H-terminated Si(001)-(2×1) under +3.0% biaxial strain, reaction Si3H8(g) + H* → SiH3* + Si2H6(g) (exchange with a surface group; the molecule's Si atom gives one of its own H atoms to the leaving group, and takes the surface's) at a surface Si atom, 2.51 nm² surface cell
functional: HSE06-D3(BJ)//r2SCAN+rVV10
remark: not checked against measurements
activation barrier (from the adsorbed state): 1.85 eV
transition-state energy (relative to the separated reactants): 1.17 eV
reverse barrier (from the adsorbed products): 1.86 eV
overall barrier (largest rise from any state to a later one, desorption included): 1.85 eV

gas-phase reaction Ir(allyl)(CO)2 + H2 → IrH(CO)2 + propene
functional: PBE0-D3(BJ)
remark: not checked against measurements
reaction enthalpy at 298 K: 125.4 kJ/mol
reaction entropy at 298 K and 1 bar: 74 J/(mol K)

β-gallium oxide, pair made of an O self-interstitial and an O self-interstitial (O_i–O_i), charge -2, Ci symmetry, local vibrational mode: the only one, mainly a stretch of O-O
functional: HSE06 at r2SCAN's lattice
remark: its lab check passed, but had no case like this
harmonic wavenumber: 1124 cm-1

amorphous HfO2 with 6.7 OH/nm², reaction OH* + FC6H4NH2 → C6H5FN* + H2O, 1.19 nm² periodic slab, gas held at 10 Pa
functional: transition-state theory on HSE06-D3(BJ)//r2SCAN+rVV10
remark: r2SCAN+rVV10 missed its lab check on sticking probabilities; a lower path may exist; one patch of a glass that a learned potential made
Arrhenius activation energy of the reaction from the adsorbed state (250 °C): 0.96 eV
log10 of the rate constant of the reaction from the adsorbed state in s⁻¹ (250 °C): 3.8
log10 of the reverse rate constant in s⁻¹ (250 °C): 13.0
log10 of the reaction probability per collision (250 °C): -4.7

cubic In2O3 (Ia-3) doped with 1.9×10²¹ cm⁻³ W (6.25% of the In sites), periodically repeated neutral dopants, site with 6 O neighbors and point symmetry 2, r2SCAN lattice constants of the pristine host, no SOC
functional: LAK on r2SCAN geometries
remark: not checked against measurements
calculated band gap of the undoped host: 1.915 eV

a Si dangling bond (backed by one Ge, one O and one Si) near the interface of HfO2/SiO2 on Si0.75Ge0.25(001) strained to Si, 0.6 Å into the Si0.75Ge0.25 from interface 1, the upper (001) face of Si0.75Ge0.25 against SiO2, total charge +1, reaction: Si-H → bare Si + H in a nearby bond
functional: r2SCAN
remark: one path at one site in one model; the same calculation in HSE06 missed its lab check
energy of the transition state relative to the neutral passivated site alone and a hole at the valence edge of Si0.75Ge0.25: 2.85 eV
energy of the final state relative to the neutral passivated site alone and a hole at the valence edge of Si0.75Ge0.25: 2.08 eV

amorphous In-Ga-Zn oxide (In:Ga:Zn = 4:2:3), O atom (bonded to 1 In, 1 Ga and 2 Zn; 3.81 Å from the defect) at interstitial H (charge -1; as a hydroxyl; nearest metals Zn at 2.3 Å, Zn at 2.5 Å, Zn at 2.7 Å, In at 2.7 Å and In at 2.8 Å)
functional: LAK on r2SCAN geometries
remark: such values missed their lab check; a learned potential made the glass; it may ionize in a larger cell; metals trap two of the electrons, and in HSE06 such forms are almost never as stable as charge +1
quadrupole coupling C_Q of ¹⁷O: -1.79 MHz

vdW bilayer of Ga2Se3 with α-In2Se3-type layers stacked AcBbA BcCaB and their four-coordinate sides in contact, sites labeled bottom to top, uppercase for anions and lowercase for cations
functional: rev-vdW-DF2
remark: not checked against measurements
calculated band gap: 0.7 eV

antiparallel-stacked PtSe2 bilayer in the AbC AcB configuration, -4% in-plane biaxial strain, sites labeled bottom to top, uppercase for anions and lowercase for cations
functional: rev-vdW-DF2
remark: not checked against measurements
valence band maximum relative to the vacuum above: -5.293 eV
conduction band minimum relative to the vacuum above: -4.686 eV

amorphous phase of InGaZnO4 (3 K/ps quench), In atom (neighbours O at 2.14, 2.15, 2.18, 2.22, 2.31 and 2.52 Å; nearest metal Zn at 3.03 Å; 2.76 Å from the defect) at interstitial H (charge 0; as H on metal; nearest metals In at 2.0 Å, Ga at 2.1 Å, Ga at 2.7 Å, Ga at 2.7 Å and In at 2.8 Å)
functional: LAK on r2SCAN geometries
remark: a learned potential made the glass; the structure isn't a minimum in HSE06; this form is never the stable one in HSE06
net s spin on the atom (in its PAW sphere): -0.002 electrons
net p spin on the atom (in its PAW sphere): -0.002 electrons
net d spin on the atom (in its PAW sphere): -0.001 electrons

second intermediate in the aqueous cleavage of the Si-O bond of Si(OH)-O at a corner of the cage Si4O6, whose other corners bear H (a cluster model of SiO2) by water, 3 further explicit waters, in pure water, associative path; at this point: adduct
functional: B3LYP-D4/C-PCM
Si-O distance (bond to the leaving group): 1.799 Å

amorphous SiO2 with 4.1 OH per nm², C atom (in a molecule with no bond to the surface; bonded to 3 H and N; one of 6 alike) of intact adsorbed SiH(NMe2)3, coverage 0.69 per nm²
functional: PBEsol ΔSCF on r2SCAN+rVV10 geometries
remark: not checked against measurements; one small patch, and a learned potential made the glass; the surface is metastable, as it has a lower form
core-level C 1s binding-energy shift (relative to C bonded to 3 H and N in gaseous SiH(NMe2)3): -0.13 eV

the reaction Mo(CH2CHCH2)4(g) + 2 CH3OH(g) → Mo(s) + 4 CH3CHCH2(g) + 2 HCHO(g)
functional: CCSD(T) with measured sublimation enthalpies
reaction enthalpy at 298 K: -0.62 eV

gas-phase ion-pair formation e⁻ + AlMe2Ph → AlMe2⁺ + Ph⁻ + e⁻
functional: B2GP-PLYP-D3(BJ)//ωB97X-D3(BJ)
remark: not checked against measurements
thermochemical threshold energy at 0 K: 9.10 eV

the gas-phase dissociative ionization e⁻ + RhOI → RhO⁺ + I + 2 e⁻
functional: r2SCAN-D4//ωB97X-D3(BJ)
remark: not checked against measurements
thermochemical threshold energy at 0 K: 11.36 eV

clean Si(001)-2×1, reaction BH3(g) → BH2* + H* (dissociative adsorption) at neighbouring atoms of two dimers in one row (bare Ge and bare Ge), 2.36 nm² cell
functional: r2SCAN+rVV10
remark: not checked against measurements
adsorption energy before reaction (negative if bound): -1.87 eV
reaction energy (from the separated reactants to the product): -1.14 eV
reaction energy (from the separated reactants to the product, at the best site found): -2.10 eV

beta-Si3N4 [P63/m], C on Si's site, charge -3, spin 1/2, about C1 symmetry, nucleus: Si with 4 N at 1.73 to 1.77 Å, 3.03 Å from the atom with the most spin
functional: DD-PBE0 on HSE06 geometries
remark: this charge is never the stable one
net spin on the atom (in its Voronoi cell): 0.023 electrons

Co2HfSi2 [No. 139]
functional: r2SCAN
remark: not checked against measurements
share of the Fermi surface area (closed electron pockets): 51 %
share of the Fermi surface area (closed hole pockets): 49 %

intermediate in the gas-phase ligand-exchange reaction IrF6 + BCl3 → IrClF5 + BCl2F, quartet, whose only reacting bonds are the old Ir-F and the new B-F
functional: ωB97X-D3(BJ)
B-F distance (bond that the reaction forms): 1.53 Å
B-F Mayer bond order (bond that the reaction forms): 0.73

Σ3 (111)[1-10] symmetric tilt CSL boundary in CsCl-type RhAl with Rh substituted by Ru, replacing the most tightly squeezed rhodium atom, one solute atom for every 0.61 nm²
functional: r2SCAN
remark: not checked against measurements
segregation energy from a substitutional site in bulk RhAl (negative if bound): 0.32 eV

(-111) surface of β-ZrF4, ligand transfer F* + SiCl4 → Cl* + SiFCl3, which hands Cl to a top Zr atom (originally bonded to 6 F), 1.80 nm² surface cell
functional: r2SCAN+rVV10
length of the new Cl-Zr bond in the product: 2.33 Å

B2 TlMg [No. 221]
functional: PBEsol + Boltzmann transport with electron-phonon scattering
remark: the same calculation in r2SCAN missed its lab check on Hall coefficients for a constant mean free path; may not be converged
ordinary weak-field Hall coefficient at 295 K (negative if electron-like): -0.079 ×10⁻¹⁰ m³/C
phonon-limited Hall mobility at 295 K: 0.87 cm²/(V s)

pristine TiO2-terminated (001) facet of SrTiO3 in its tetragonal phase, etch step Cl2(g) → Cl (on 1 O and 1 Ti) + Cl (on 1 Ti) (Cl2 breaking its Cl-Cl bond), 1.21 nm² surface cell
functional: RPBE//r2SCAN+rVV10
remark: not checked against measurements
adsorption energy before reaction (negative if bound): -0.12 eV
reaction energy (from the separated reactants to the product): -0.33 eV

interstitial H near the Si0.75Ge0.25/Si(001) heterointerface, Si0.75Ge0.25 coherent with the Si substrate, 4.1 Å from interface 1 into the Si, q = +1: bonded to 2 Si, q = -1: bonded to 1 Si
functional: TASK
remark: one site in one model; shallow levels aren't counted; its depth differs with its charge
stable charge with the Fermi level at the VBM of Si0.75Ge0.25: 1 e
stable charge with the Fermi level at the CBM of Si0.75Ge0.25: -1 e

a-SiO2 with OH:Si = 1:6 (Si36O75H6 cell), reaction Si-O + HF → Si-F + H-O of one molecule with one Si-O bond, one 1.61 Å bond taken as typical, in a 156° Si–O–Si linkage with 4 O on the attacked Si and 2 Si on the leaving-group O, on reaching the transition state
functional: r2SCAN+rVV10
remark: the glass is a bond-switching model; the attacked bond doesn't fully break
Bader charge of the attacked Si: 3.27 e
Bader charge of the leaving O: -1.56 e
Bader charge of the molecule's F: -0.83 e
Bader charge of the transferred H: 0.70 e

zinc oxide (ZnO), pair made of a N atom occupying an O lattice site and a Cu atom occupying a Zn lattice site (NO–CuZn), charge +2, spin 1, about Cs symmetry, nucleus: O with 1 N at 1.36 Å and 2 Zn at 2.11 Å, 1.36 Å from the atom with the most spin
functional: HSE06
net p spin on the atom (in its PAW sphere): 0.174 electrons

AlF3* dissociation to AlF2* + F* on the NiAl(110) surface exposing both Al and Ni
functional: RPBE//rev-vdW-DF2
remark: no saddle was found on the path
energy of the proposed path's top above the adsorbed reactant: 0.65 eV
energy of the proposed path's top relative to the gas-phase reactant: -0.56 eV

silicon carbide (SiC) [No. 216], Pb_Si at the (111) intrinsic stacking fault, charge state 0
functional: HSE06 on r2SCAN geometries (VASP)
remark: not checked against measurements
segregation energy (on the site nearest the fault plane, negative if bound): -0.012 eV
segregation energy (on the lowest site near the fault, negative if bound): -0.042 eV

gas-phase dissociation MoOCl(OtBu) → MoCl(OtBu) + O
functional: r2SCAN-D4//ωB97X-D3(BJ)
remark: not checked against measurements
bond dissociation energy at 0 K: 6.85 eV

gaseous ZnCl2(OMe2)
functional: PBE0-D3(BJ)
Zn-Cl distance (centre to ligand): 2.115 Å
Zn-O distance (centre to ligand): 2.093 Å
intrinsic atomic orbital charge on the central Zn: 1.38 e
Bader charge on the central Zn: 1.17 e

amorphous indium gallium zinc oxide with an atomic ratio of In:Ga:Zn = 1:1:4, Ga atom (neighbours O at 1.83, 1.85 and 1.87 Å; H at 1.61 Å; nearest metal Zn at 2.87 Å; 1.61 Å from the defect) at an O vacancy holding two H (charge 0; as two H on metals; the missing O was bonded to 2 Ga and 1 Zn; nearest metals Zn at 1.9 Å, Ga at 1.9 Å, Ga at 2.1 Å, Ga at 3.0 Å and Ga at 3.1 Å)
functional: r2SCAN
remark: such values missed their lab check; a learned potential made the glass; includes a lasting rearrangement of the glass
quadrupole coupling C_Q of ⁷¹Ga: -13.6 MHz
field-gradient asymmetry η: 0.38

gas-phase dissociative ionization e⁻ + CoCp(CO)2 → CoCp(CO)⁺ + CO + 2 e⁻
functional: PBE0-D3(BJ)//ωB97X-D3(BJ)
remark: not checked against measurements; the double hybrid and the other functionals disagree; a ground state's spin is unsure
thermochemical threshold energy at 0 K: 8.63 eV